First-principles data

According to r2SCAN, CsCl-type OsTi(110) surface (remark: on (110), O next to Ti, H to Os and Ti) has a r2SCAN H2O* dissociation barrier of 0.30 eV and an energy of the H2O dissociation transition state with the r2SCAN functional of -0.505 eV.
At the r2SCAN level, the (130) surface of LaRu4B4 (space group P42/n) (remark: on (130), O next to La, H to La and Ru) shows a r2SCAN H2O* dissociation barrier of 0.12 eV and an energy of the H2O dissociation transition state with the r2SCAN functional of -0.94 eV.
At the r2SCAN level, monoclinic Pd5Si2(111) surface (space group C2/c, No. 15) (remark: on (111), O next to Si, H to Pd) shows a r2SCAN H2O* dissociation barrier of 0.98 eV, an energy barrier for dissociating gaseous H2O on the surface (r²SCAN) of 0.44 eV, a H2O dissociated-state energy with the fragments next to each other (r2SCAN meta-GGA) of -0.79 eV and an energy of the H2O dissociation transition state with the r2SCAN functional of 0.444 eV.
According to r2SCAN, the (0001) surface of HfNbNi6 (space group P-6m2) (remark: on the HfNi3 side of (0001), O next to Hf, H to Hf and Ni) has a r2SCAN H2O* dissociation barrier of 0.35 eV and an energy of the H2O dissociation transition state with the r2SCAN functional of -0.615 eV.
According to r2SCAN, tetragonal NiHf4Si(211) surface (space group P4/mcc, No. 124) (remark: on (211), next to Hf) has a r2SCAN H2O* dissociation barrier of 0.10 eV and an energy of the H2O dissociation transition state with the r2SCAN functional of -1.073 eV.
At the r2SCAN level, tetragonal TaHf3C4(110) surface (space group P4/mmm, No. 123) (remark: on (110), O next to Hf, H to C and Hf) shows a r2SCAN H2O* dissociation barrier of 0.27 eV and an energy of the H2O dissociation transition state with the r2SCAN functional of -0.489 eV.
According to r2SCAN, the (101) surface of Ni3Pt (space group Pmmm) (remark: on (101), O next to Ni, H to Ni and Pt) has a r2SCAN H2O* dissociation barrier of 0.77 eV, an energy barrier for dissociating gaseous H2O on the surface (r²SCAN) of 0.29 eV, a H2O dissociated-state energy with the fragments next to each other (r2SCAN meta-GGA) of -0.99 eV and an energy of the H2O dissociation transition state with the r2SCAN functional of 0.286 eV.
At the r2SCAN level, tetragonal PdNi2Hf2(201) surface (space group P4/mbm, No. 127) (remark: on (201), O next to Hf, H to Hf and Ni) shows a r2SCAN H2O* dissociation barrier of 0.25 eV and an energy of the H2O dissociation transition state with the r2SCAN functional of -0.791 eV.
At the r2SCAN level, orthorhombic WVAsP(011) surface (space group Pmn21, No. 31) (remark: on the P side of (011), O next to V, H to P and V) shows a r2SCAN H2O* dissociation barrier of 0.34 eV and an energy of the H2O dissociation transition state with the r2SCAN functional of -0.675 eV.
According to r2SCAN, orthorhombic Pd2B(110) surface (space group Pnnm, No. 58) (remark: on (110), O next to B, H to Pd) has a r2SCAN H2O* dissociation barrier of 0.99 eV, an energy barrier for dissociating gaseous H2O on the surface (r²SCAN) of 0.41 eV, a H2O dissociated-state energy with the fragments next to each other (r2SCAN meta-GGA) of -1.09 eV and an energy of the H2O dissociation transition state with the r2SCAN functional of 0.415 eV.
According to r2SCAN, the (201) surface of V3CrIr4 (space group P4/mmm) (remark: on (201), O next to V, H to Ir and V) has a r2SCAN H2O* dissociation barrier of 0.33 eV and an energy of the H2O dissociation transition state with the r2SCAN functional of -0.702 eV.
According to r2SCAN, cubic TlHg3(111) surface (space group Pm-3m, No. 221) (remark: on (111), O next to Hg and Tl, H to Hg) has a r2SCAN H2O* dissociation barrier of 2.05 eV, an energy barrier for dissociating gaseous H2O on the surface (r²SCAN) of 1.85 eV, a H2O dissociated-state energy with the fragments next to each other (r2SCAN meta-GGA) of 1.47 eV and an energy of the H2O dissociation transition state with the r2SCAN functional of 1.849 eV.
According to r2SCAN, orthorhombic Ti3SbN(130) surface (space group Cmcm, No. 63) (remark: on (130), next to Ti) has a r2SCAN H2O* dissociation barrier of 0.26 eV, a H2O dissociated-state energy with the fragments next to each other (r2SCAN meta-GGA) of -2.29 eV and an energy of the H2O dissociation transition state with the r2SCAN functional of -0.53 eV.
At the r2SCAN level, orthorhombic AlFe2Tm(001) surface (space group Pmma, No. 51) (remark: on (001), O nearest to Tm, H to Al) shows a r2SCAN H2O* dissociation barrier of 0.34 eV and an energy of the H2O dissociation transition state with the r2SCAN functional of -0.511 eV.
At the r2SCAN level, the (001) surface of Fe3Ni12Ge (space group P4/mmm) (remark: on the Ni side of (001), next to Ni) shows a r2SCAN H2O* dissociation barrier of 0.45 eV, a H2O dissociated-state energy with the fragments next to each other (r2SCAN meta-GGA) of -1.01 eV and an energy of the H2O dissociation transition state with the r2SCAN functional of -0.026 eV.
At the r2SCAN level, orthorhombic NiGdC2(111) surface (space group Amm2, No. 38) (remark: on the GdNi side of (111), O next to Gd, H to C and Gd) shows a r2SCAN H2O* dissociation barrier of 0.39 eV and an energy of the H2O dissociation transition state with the r2SCAN functional of -0.46 eV.
According to r2SCAN, hexagonal Ru6Nb7B8(10-10) surface (space group P6/m, No. 175) (remark: on (10−10), O nearest to Nb, H to Ru) has a r2SCAN H2O* dissociation barrier of 0.17 eV and an energy of the H2O dissociation transition state with the r2SCAN functional of -0.846 eV.
According to r2SCAN, hexagonal Ni6LiSi4(20-21) surface (space group P-6m2, No. 187) (remark: on the NiSi side of (20−21), O next to Li and Ni, H to Ni) has a r2SCAN H2O* dissociation barrier of 0.52 eV and an energy of the H2O dissociation transition state with the r2SCAN functional of -0.117 eV.
At the r2SCAN level, the (131) surface of Mn2Ir (space group Cmcm) (remark: on (131), O next to Mn, H to Ir and Mn) shows a r2SCAN H2O* dissociation barrier of 0.52 eV and an energy of the H2O dissociation transition state with the r2SCAN functional of -0.033 eV.
At the r2SCAN level, tetragonal V2Sb(001) surface (space group I4/mmm, No. 139) (remark: on (001), O next to V, H to Sb) shows a r2SCAN H2O* dissociation barrier of 1.33 eV, an energy barrier for dissociating gaseous H2O on the surface (r²SCAN) of 0.52 eV, a H2O dissociated-state energy with the fragments next to each other (r2SCAN meta-GGA) of 0.14 eV and an energy of the H2O dissociation transition state with the r2SCAN functional of 0.517 eV.
At the r2SCAN level, monoclinic Zr4N3(31-1) surface (space group C2/m, No. 12) (remark: on (31−1), nearest to Zr) shows a r2SCAN H2O* dissociation barrier of 0.20 eV and an energy of the H2O dissociation transition state with the r2SCAN functional of -0.531 eV.
At the r2SCAN level, the (001) surface of BaRu2Ga2B (space group P4/mmm) (remark: on (001), O next to Ba, H to Ba and Ga) shows a r2SCAN H2O* dissociation barrier of 0.54 eV and an energy of the H2O dissociation transition state with the r2SCAN functional of -0.178 eV.
At the r2SCAN level, monoclinic Ga2Pd8P(201) surface (space group C2/m, No. 12) (remark: on (201), next to Pd) shows a r2SCAN H2O* dissociation barrier of 1.18 eV, an energy barrier for dissociating gaseous H2O on the surface (r²SCAN) of 0.65 eV, a H2O dissociated-state energy with the fragments next to each other (r2SCAN meta-GGA) of 0.22 eV and an energy of the H2O dissociation transition state with the r2SCAN functional of 0.655 eV.
According to r2SCAN, hexagonal Pb3ZnZr5(10-10) surface (space group P63/mcm, No. 193) (remark: on (10−10), O next to Zr, H to Pb and Zr) has a r2SCAN H2O* dissociation barrier of 0.47 eV and an energy of the H2O dissociation transition state with the r2SCAN functional of -0.455 eV.